Calculated properties

* PbAl6P6Se2S24 [P1, #1]: r2SCAN+rVV10 ΔHf -0.64 eV atom⁻¹
* Ca4CrV3O12 [P-1, #2]: r2SCAN+U, with HSE06's ε∞ highest zone-centre phonon wavenumber with the longitudinal-optical (LO) correction 817 cm⁻¹, refractive index for light polarised along the slowest principal axis 2.48
* K7Th6F31 [R3, #146]: DFT-r2SCAN ΔHf -4.07 eV atom⁻¹
* ZrAs (zirconium monoarsenide) [Fm-3m, #225]: DFT-r2SCAN ρ_calc 6.78 g cm⁻³, formation energy ΔEcp relative to the most competing phases 65 meV atom⁻¹, cohesive energy 5.55 eV atom⁻¹, density of states at the Fermi energy 0.50 per eV per atom
* Mg2CdAs2 [I41/acd]: DFT-r2SCAN r2SCAN-BTE phonon thermal conductivity at 300 K, maximised over all directions 1.45 W m-1 K-1
* VFe5AlSi3 [R3m, #160], (11-20) facet, without spin polarization: DFT-r2SCAN γ_surf 2.69 J/m²
* Sn3S4 [C2/m, #12]: r2SCAN+rVV10 ρ_calc 4.75 g cm⁻³, formation energy ΔEcp relative to the most competing phases 90 meV atom⁻¹, cohesive energy 3.68 eV atom⁻¹
* calcite-type aluminum orthoborate, temperature: 300, grain: 20: DFT-PBEsol maximum directional κ_lat at T = 300 K from the phonon BTE with PBEsol force constants 41.92 W m-1 K-1, average lattice thermal conductivity of the isotopically pure crystal at 300 K (BTE, PBEsol) 41.61 W m-1 K-1, four-phonon scattering fraction for heat-carrying phonons at 300 K (BTE, PBEsol) 3.4 %, Λ50 (PBEsol phonon BTE, 300 K) 35.3 nm, κL along a at 300 K (PBEsol, phonon BTE) 41.92 W m-1 K-1, κph,b (300 K, PBEsol BTE) 41.92 W m-1 K-1